First-principles data

amorphous InGaZnO4, Zn atom (with a share of the trapped electrons; neighbours O at 2.00, 2.11 and 2.12 Å; nearest metal Zn at 2.53 Å; 1.54 Å from the defect) at an O vacancy holding one H (charge -1; as H on metal; the missing O was bonded to 3 In and 1 Zn; nearest metals Zn at 1.5 Å, Zn at 1.7 Å, Zn at 1.8 Å, Zn at 2.4 Å and Zn at 3.2 Å) | HSE06 ΔSCF on r²SCAN geometries (remark: not checked against measurements; a learned potential made the glass; metals trap two of the electrons, and in HSE06 such forms are almost never as stable as charge +1; includes a lasting rearrangement of the glass; without the cell's charged background, about 0.2 eV higher per unit of positive charge) | Zn 2p chemical shift in binding energy, referenced to the average of all Zn sites in the defect-free film: 0.26 eV